Simulation summary

Crystal, Symmetry, System, Functional, Result
Mg₃Pb₂, No. 167, -, r2SCAN, density 6.08 g/cm³; cohesive energy 2.22 eV/atom; states at Fermi level 0.252 per eV per atom
BeAlSiO3N, P21/m, "temperature: 300, grain: 20", "Boltzmann equation in PET-MAD, on a structure that the potential relaxed and DFT didn't", "mean lattice thermal conductivity at 300 K by the Boltzmann equation in a learned potential 77.77 W/(m K); lattice thermal conductivity in its best direction at 300 K by the Boltzmann equation in a learned potential 123.44 W/(m K); lattice thermal conductivity in its worst direction at 300 K by the Boltzmann equation in a learned potential 52.69 W/(m K); ratio of the best direction's lattice thermal conductivity to the worst's at 300 K by the Boltzmann equation in a learned potential 2.34; mean lattice thermal conductivity with one isotope of each element at 300 K by the Boltzmann equation in a learned potential 78.46 W/(m K); mean width of the phonons, as a share of their frequency, at 300 K by the Boltzmann equation in a learned potential 0.40 %"
Ti₂NbTe₆(0001) surface, No. 162, -, r2SCAN+rVV10, surface energy 0.20 J/m2
Ru₂B, No. 136, -, HSE06, formation energy 0.10 eV/atom
ScTi₂N₃, No. 12, -, r2SCAN, magnetic moment 0.00 μB/atom
MgW₆O₁₂, No. 148, -, HSE06, calculated least direct gap 2.17 eV; calculated band gap with spin-orbit coupling 2.16 eV
ordered Cd₀.₅Zn₀.₅Sb₀.₅As₀.₅(1 1 -1) surface, No. 14, -, r2SCAN, surface energy 0.43 J/m2
scheelite-type barium molybdate, No. 88, -, r2SCAN+U, share of the heat-carrying phonons' scattering that is by four-phonon collisions at 300 K by the Boltzmann equation in r2SCAN+U 11.5 %
titanium digermanide, No. 180, -, PBEsol, shear modulus 99 GPa; Young's modulus 236 GPa
Ti₃SiB₄, No. 187, -, PBEsol, shear modulus 190 GPa; Young's modulus 440 GPa
YMoB₄, No. 55, -, Boltzmann equation in the hybrid HSE06, "share of the lattice thermal conductivity that is tunnelling between modes at 300 K by the Boltzmann equation in HSE06 0.57 %; ratio of the best direction's lattice thermal conductivity to the worst's at 300 K by the Boltzmann equation in HSE06 1.22; lattice thermal conductivity in its worst direction at 300 K by the Boltzmann equation in HSE06 44.70 W/(m K); mean width of the phonons, as a share of their frequency, at 300 K by the Boltzmann equation in HSE06 0.36 %; mean lattice thermal conductivity at 300 K by the Boltzmann equation in HSE06 49.28 W/(m K); mean lattice thermal conductivity in HSE06 at 300 K in grains of 20 nm 6.1 W/(m K)"
ordered W₀.₅Mo₀.₅O₃, No. 7, temperature: 300, "derived from AMSET without the carriers' screening of phonons (r2SCAN's bands fitted to HSE06's, with spin-orbit coupling), and from the phonons' Boltzmann equation (r2SCAN)", peak figure of merit with electrons at 900 K for the lattice scaled from 300 K 0.28